cluster of 5 Fe atoms on α-cristobalite SiO<sub>2</sub>(101) terminated by 2.4 OSi(CH3)3 and 2.4 OH groups per square nanometer by r2SCAN+rVV10 (remark: this method missed its lab check; reactions weren't searched for, so a lower one may exist) -> ΔE (surface-bond-breaking vs lowest-energy intact configuration) -0.94 eV
Zn2 cluster on Ti(0001), without surface reaction by RPBE (remark: the same calculation in r2SCAN+rVV10 missed its lab check; the slab's magnetism may be an artefact) -> heaped or upright minus flat-lying energy difference 0.96 eV
I-covered TiN(100) at a coverage of 11.2 I atoms/nm², starting from the clean surface, 0.71 nm² surface cell by r2SCAN+rVV10 (remark: a rebuilt layer, which a real surface needn't reach) -> work function Φ 5.67 eV, work function change relative to the unmodified surface 2.87 eV
bare β-Si<sub>3</sub>N<sub>4</sub> (0001) surface, surface Si atom (bonded to 3 N, and to C of the adsorbate; 0.2 Å below the adsorbate-free surface's top heavy atom) beside intact adsorbed hexafluorobutadiene, adsorbed at an areal density of 0.67/nm² by HSE06 ΔSCF on r2SCAN+rVV10 geometries (remark: its lab check passed, but had no case like this; the surface is metastable, as it has a lower form; at best metastable, as a reacted form is lower) -> Si 2p3/2 binding energy (referenced to the vacuum level of the adsorbate-free surface, calibrated to one measured line) 106.32 eV, Si 2p3/2 BE shift from the substrate signal -0.49 eV
hydroxylated α-Al2O3(0001), with 15.3 bridging OH per nm², reaction O-AlMe(OiPr)* + H2O2 → O-Al(OMe)(OiPr)* + H2O (oxidant's insertion; following O-H* + AlMe2(OiPr) → O-AlMe(OiPr)* + CH4; the grafted Al is bonded to one O and one OH of the surface), 1.37 nm² cell by transition-state theory on HSE06-D3(BJ)//r2SCAN+rVV10 (remark: not checked against measurements) -> lg(r/s⁻¹) per free surface site, gas → TS, 1 Torr, 200 °C -0.2, lg(r/s⁻¹) per free surface site, gas → TS, 1 Torr, 300 °C 0.0, lg(r/s⁻¹) per free surface site, gas → TS, 1 Torr, 400 °C 0.2, log10(k/s⁻¹) from the adsorbed state at 100 °C -0.7, log10(k/s⁻¹) from the adsorbed state at 200 °C 2.1, log10(k/s⁻¹) from the adsorbed state at 300 °C 3.9
gas-phase ion-pair formation e⁻ + BCl2(NHtBu) → BCl(NHtBu)⁺ + Cl⁻ + e⁻ by CCSD(T)//ωB97X-D3(BJ) (remark: not checked against measurements) -> thermochemical threshold at 0 K 7.85 eV
amorphous Ga2O3, Ga atom (neighbours O at 1.89 and 1.92 Å; H at 1.58 Å; nearest metal Ga at 3.03 Å; 1.2 Å from the defect) with the most spin in its sphere at an O vacancy with one H 2.1 Å away (charge 0; as H on metal; the missing O was bonded to 2 Ga; the metals nearest to the vacant site are Ga at 1.2 Å, Ga at 2.2 Å, Ga at 3.2 Å, Ga at 3.5 Å and Ga at 3.5 Å) by HSE06 on r2SCAN geometries (remark: not checked against measurements; a learned potential made the glass; this method's Ga and In couplings were 30 to 70% too small in two measured radicals; the isotropic part lacks core polarization; this form is never the stable one in HSE06) -> isotropic hyperfine parameter for ⁶⁹Ga 1512 MHz, ⁶⁹Ga principal hyperfine coupling (smallest in magnitude) 1408 MHz, intermediate-magnitude ⁶⁹Ga A-tensor principal component 1415 MHz, largest-magnitude principal value of the ⁶⁹Ga hyperfine tensor 1713 MHz
Ge dangling bond (backed by three O) with added OH near the interface of GeO2 on Ge(001), in the amorphous GeO<sub>2</sub>, 3.6 Å away from interface 2 by HISS (remark: one site in one model; the site was built around H, so may be tight; a lower structure may be missing; not checked against measurements) -> binding energy (positive if bound) relative to a free OH radical, Fermi level at the VBM of Ge 4.34 eV, binding energy (positive if bound) relative to a free OH radical, Fermi level at the CBM of Ge 4.43 eV
a Si dangling bond (backed by three N) with As in place of the Si near the interface of SiO2 on Si3N4, 6.8 Å into the amorphous Si3N4 from interface 1 by HSE06 (remark: one site in one model) -> integrated spin density in charge state +2 0.00 μ_B, shortest interatomic distance from the As atom to a bonded neighbour, N, charge state +2 1.732 Å, net atomic charge on the As atom from IAO population analysis, charge state +2 1.69 e
non-crystalline In-Zn oxide of metal composition In:Zn = 5:1, O atom (bonded to 3 In and 1 Zn; 3.34 Å from the defect) at interstitial H (charge +1; as a hydroxyl; nearest metals In at 2.6 Å, In at 2.8 Å, In at 2.9 Å, In at 2.9 Å and In at 3.1 Å) by LAK on r2SCAN geometries (remark: such values missed their lab check; a learned potential made the glass; the sign means little, as η is near 1) -> ¹⁷O quadrupole coupling C_Q (eQV_zz/h) 1.12 MHz
wurtzite GaN with Ca on 8.33% of the cation sites and Hf on 8.33% of the cation sites, (0001) film at +2% biaxial strain, one quasi-random Ga40Ca4Hf4N48 cell, lowest unconstrained path found for polarization reversal in 48 formula units by LDA (remark: not checked against measurements) -> activation barrier for ferroelectric switching 82.3 meV per formula unit
4L GaS (stacking sequence AbbA CaaC AccA CbbC, from the bottom), atomic planes listed from the bottom, A/B/C for anions and a/b/c for cations by rev-vdW-DF2 (remark: not checked against measurements) -> distance between neighboring atomic planes at the interface of layers 1 and 2 from the bottom 3.110 Å, distance between neighboring atomic planes at the interface of layers 2 and 3 from the bottom 3.135 Å, distance between neighboring atomic planes at the interface of layers 3 and 4 from the bottom 3.110 Å
ZnInGaO<sub>4</sub> in No. 160, point defect Ir<sub>Zn</sub>, ordered cell, defect charge +3 by r2SCAN + T-matrix (remark: not checked against measurements; the defect's scattering is probably a little low; a charged defect's resonance can depend on the cell's size; the real, disordered material conducts heat much less well) -> ν<sub>res</sub>, lowest resonant scattering frequency of phonons, sharp or broad, from phase shifts 2.3 THz
aqueous Ge(OH)<sub>3</sub>-OGe(OH)<sub>3</sub> + OH⁻ reaction (Ge–O cleavage, GeO<sub>2</sub> cluster model), cluster-continuum, 1 added explicit waters, etchant at 1 M, addition–elimination via an adduct by ωB97M-V/SMD//B3LYP-D4 (remark: this method missed its lab check; with so few waters the separated reactants lie too high, so the etchant seems too reactive) -> electronic energy of the reactant complex relative to the isolated reactants -110.6 kJ mol⁻¹, electronic energy of the first transition state (Ge–O bond formation with hydrogen transfer) with respect to the isolated reactants -89.0 kJ mol⁻¹, electronic energy ΔE of the addition intermediate referenced to the free reactants -129.3 kJ mol⁻¹, electronic energy of the germanium–oxygen bond cleavage transition state (TS2) referenced to the infinitely separated reactants -85.9 kJ mol⁻¹, ΔE<sub>elec</sub> of the product complex vs. separated reactants -125.0 kJ mol⁻¹
gas-phase oxidative addition of CH<sub>3</sub>OH to IrH(CO)<sub>3</sub> to form IrH<sub>2</sub>(CH<sub>3</sub>O)(CO)<sub>3</sub> by CCSD(T)//ωB97X-D3(BJ) (remark: the same calculation in ωB97M-V missed its lab check on activation energies; its basis overbinds saddles with such heavy atoms, so the barrier is probably too low) -> enthalpic barrier at 298 K from infinitely separated reactants along the singlet reaction path 120.7 kJ mol⁻¹
clean (100) facet of MgO, ordered monolayer of the sulfonic acid C10H5F17O3S (R-SO3H → RSO3* + H*, R = 1H,1H,2H,2H-perfluorodecyl, H* on a surface anion) by optB88-vdW on rev-vdW-DF2 geometries (remark: this kind of calculation missed its lab check) -> surface coverage that minimizes the energy per molecule (out of 2.84, 3.25 and 3.79) 3.79 molecules/nm²
gaseous BCl2(hmds), name: (bis(trimethylsilyl)amino)dichloroborane by ωB97M-V without VV10//ωB97X-D3(BJ) -> μ 2.67 D
Si–O bond cleavage in SiF<sub>3</sub>-OSi(OH)<sub>3</sub> (a cluster model of SiO<sub>2</sub>) by HF in aqueous solution, extra explicit waters: 4, etchant: 1 M, mechanism: associative by PBE0-D3(BJ)/SMD//B3LYP-D4 (remark: this method missed its lab check; the change with temperature is unreliable) -> log10(k<sub>Eyring</sub>/s⁻¹) per bond at 80 °C with 1 mol/L etchant 7.6
non-crystalline In-Ga oxide of metal composition In:Ga = 1:2, O atom (of a hydroxyl; neighbours Ga at 1.96 Å (which has 5 O), In at 2.23 Å (6 O); H at 0.971 Å; 0.97 Å from the defect) at interstitial H (charge +1; as a hydroxyl; nearest metals Ga at 2.5 Å, Ga at 2.7 Å, Ga at 2.7 Å, In at 2.7 Å and Ga at 3.3 Å), broadening of 1 eV, energy axis shifted so the ZnO peak matches experiment by LAK with a full core hole on r2SCAN geometries (remark: such values missed their lab check; a learned potential made the glass) -> O K-edge onset energy (σ = 0.25 Mb) 533.64 eV, O K-edge absorption centroid position in the 528–548 eV window 539.36 eV, energy of the 1st of 3 peaks in the oxygen K-edge X-ray absorption spectrum 535.4 eV, hν at the 2nd of 3 O K-edge absorption maxima 539.0 eV, O K-edge photoabsorption peak location (no. 3 of 3) 543.0 eV
free-standing (101) slab of polar orthorhombic (Pca21) ZrO<sub>2</sub> with 8 cation layers, bulk P along [001], HF surface density of 1 per 37 Å² on each of the two faces by r2SCAN+rVV10 (remark: not checked against measurements; includes the effect of the field from its faces' net charge; it may have no barrier to the lower form; only metastable) -> excess normal force per unit width per face along the 5.06 Å cell edge (positive in tension) -2.53 N/m, excess in-plane normal force per unit width per face perpendicular to the 5.06 Å cell edge (positive in tension) 1.62 N/m, per-face excess shear stress magnitude along the 5.06 Å cell vector 0.11 N/m
SiO<sub>2</sub> on (110)-oriented Si<sub>0.75</sub>Ge<sub>0.25</sub> strained to match the silicon lattice, O atom (bonded to 1 P at 1.61 Å and 1 Si at 1.63 Å with an angle of 152°; bonded to the added P; 1.8 Å into the amorphous SiO2 from the interface) at a Si dangling bond (backed by two O and one Si) with P in place of the Si (charge 0; 1.5 Å into the amorphous SiO2 from the interface) in a stack by PBEsol ΔSCF on HSE06 geometries (remark: atoms' shifts narrowly missed their lab check; one small model of the interface) -> O 1s chemical shift relative to the same atom in the absence of the defect 0.15 eV, O 1s core-level shift in the initial-state approximation, with respect to the same atom in the absence of the defect 0.50 eV, ΔE<sub>B</sub>^final(O 1s), screening term only, vs. the same atom without the defect -0.35 eV
silicon–carbon bond scission by the HF<sub>2</sub>⁻ ion in water for SiC or SiCO modeled as the cluster Si(OH)<sub>3</sub>-CH<sub>2</sub>Si(OH)<sub>3</sub>, extra explicit waters: 3, etchant: 1 M, mechanism: associative by ωB97M-V/C-PCM//B3LYP-D4 (remark: this method missed its lab check; the change with temperature is unreliable) -> log10(k<sub>Eyring</sub>/s⁻¹) per bond at 80 °C with 1 mol/L etchant -9.7
AlN, Be<sub>Al</sub>–Mg<sub>Al</sub> center, charge 0, spin 1, about C1 symmetry, nucleus: Mg with 4 N at 1.99 to 2.21 Å, part of the defect, 3.8 Å from the atom with the most spin by PBEsol on HSE06 geometries -> ²⁵Mg quadrupolar coupling constant C<sub>Q</sub> 14.7 MHz, spin density integrated over the atom's Voronoi cell 0.027 electrons
decomposition of *Ru(CO)<sub>5</sub> to *Ru(CO)<sub>4</sub> and *CO on NH-modified Ru(0001) (NH coverage 7.5 nm⁻²), surface cell area 1.59 nm² by harmonic transition-state theory on optB88-vdW//rev-vdW-DF2 (remark: the same calculation in rev-vdW-DF2 missed its lab check on clean surfaces' barriers; the layer has a lower arrangement that the search missed; any barrier to entering the layer is left out; may be too fast, as any rise to the separated fragments isn't counted) -> log₁₀ of the reaction probability per gas-surface collision at 300 °C, without blocking by the layer 0.0
rutile SnO<sub>2</sub>, point defect Al<sub>Sn</sub>, net magnetization 1 μB (q = 0), 0 μB (q = -1) by r2SCAN + one-dimensional multiphonon theory with HSE06 coupling (remark: from an extrapolated curve; near or past the s-wave limit, so it only shows fast capture; such values missed their lab check badly, and real capture can be far faster) -> direct multiphonon-emission cross section for valence-band hole capture at 300 K, q = -1 2.4e-13 cm²
NiSi in No. 62, S randomly substituted for Si, defect-to-lattice-site ratio 6.2:100, corresponding to 12% of the silicon positions by PBEsol -> typical d<sub>NN</sub>(S–S) 3.23 Å, typical distance d(S–Si) to the closest Si atom 2.74 Å, typical distance d(S–Ni) to the closest Ni atom 2.20 Å, typical d<sub>NN</sub>(Si–Si) 2.64 Å, typical distance d(Si–Ni) to the closest Ni atom 2.27 Å, typical d<sub>NN</sub>(Ni–Ni) 2.62 Å
monoclinic HfO<sub>2</sub>, C<sub>O</sub>–La<sub>Hf</sub> center, charge +2, spin 1/2, on the O site with 3 Hf at a mean 2.08 Å, about C1 symmetry, nucleus: O with 1 C at 1.42 Å and 3 Hf at 2.21 to 2.34 Å, 1.42 Å from the atom with the most spin by r2SCAN on HSE06 geometries -> ¹⁷O quadrupole coupling constant -7.72 MHz, spin density integrated over the atom's Voronoi cell 0.083 electrons
wurtzite GaN in P63mc, Fe on Ga's site next to Sc on Ga's site, charge 0, spin 5/2, about C1 symmetry, nucleus: Ga with 4 N at 1.94 to 1.95 Å, 3.21 Å from the atom with the most spin by DD-PBE0 on HSE06 geometries (remark: the isotropic part lacks core polarization) -> ⁶⁹Ga isotropic hyperfine coupling 7.45 MHz, ⁶⁹Ga anisotropic hyperfine parameter b (A∥ = a + 2b) 1.06 MHz
GaP, point defect Ga<sub>P</sub>, charge 0, spin 1, about C3v symmetry, nucleus: P with 4 Ga at 2.33 to 2.36 Å, 4.0 Å from the atom with the most spin, mean of 3 alike by HSE06 (remark: the ground state is unsure; the isotropic part lacks core polarization) -> A<sub>iso</sub>(³¹P) 6.27 MHz, anisotropic part of the ³¹P hyperfine tensor, (A∥ − a<sub>iso</sub>)/2 4.44 MHz
antiparallel (AP) bilayer with MgCl<sub>2</sub> above PtSe<sub>2</sub> in the sliding transition from initial AbC AcB to final AbC BaC stacking, anion positions in capital letters, lowest plane first, strained to remove the lattice mismatch by HSE06-D3(BJ) on r2SCAN+rVV10 geometries (remark: not checked against measurements) -> change in the electrostatic potential step (top vacuum minus bottom vacuum) -20.9 mV, 2D switchable OOP polarization (half the absolute change in dipole moment per area) 0.092 pC/m
near-interface V_O plus H for Al<sub>2</sub>O<sub>3</sub> on As-terminated In<sub>0.5</sub>Ga<sub>0.5</sub>As(001), 1.8 Å from the upper As-terminated (001) face of In<sub>0.5</sub>Ga<sub>0.5</sub>As, interface 1, into amorphous Al<sub>2</sub>O<sub>3</sub> by TASK (remark: one site in one model; a metastable level in HSE06; the same calculation in HSE06 missed its lab check) -> E<sub>t</sub> − E<sub>v</sub> (+1/0), In<sub>0.5</sub>Ga<sub>0.5</sub>As 0.63 eV, E<sub>t</sub> − E<sub>v</sub> (0/-1), In<sub>0.5</sub>Ga<sub>0.5</sub>As 0.38 eV
reaction ZrCp2Cl* → ZrCp2* + Cl* on Si-terminated ZrSi2(021) (axes c < a < b) by r2SCAN+rVV10//rev-vdW-DF2 (remark: this method puts whole depositions too far uphill) -> reaction energy at infinite separation of the adsorbed species -0.53 eV